{"compound": "Ta3Rh4Sn", "space_group": "P4/mmm", "method": "PBE", "magnetic moment [μB per atom]": 0.0}